Computed values

## freestanding (011)-oriented ZrO2 thin film 8 cation layers thick, cut from the ferroelectric orthorhombic Pca2_1 phase, polar axis c, 1×2 cell, with 1 × (OH⁻ added on the positive face and H⁺ added on the negative face) per 76 Å² cell
r2SCAN on r2SCAN+rVV10 geometries results
remark: not checked against measurements; sensitive to the arrangement of H
electron potential energy in vacuum outside the positive polar surface minus that outside the negative one: -0.10 eV

## freestanding (011)-oriented HfO2 thin film 8 cation layers thick, cut from the ferroelectric orthorhombic Pca2_1 phase, polar axis c, with 1 H2O taken up on each face and 1 × (H⁺ taken off on the positive face and H⁺ added on the negative face) per 37 Å² cell
PBEsol on r2SCAN+rVV10 geometries results
remark: not checked against measurements; sensitive to the arrangement of H
electron potential energy in vacuum outside the positive polar surface minus that outside the negative one: 0.26 eV

## freestanding (100)-oriented Hf0.5Zr0.5O2 thin film 6 cation layers thick, cut from the ferroelectric orthorhombic Pca2_1 phase, polar axis c, Hf and Zr in alternate planes, with 4 H2O taken up on each face per 26 Å² cell
r2SCAN on r2SCAN+rVV10 geometries results
remark: not checked against measurements; some molecules are loosely bound and turn easily; sensitive to the arrangement of H
electron potential energy in vacuum outside the positive polar surface minus that outside the negative one: -0.27 eV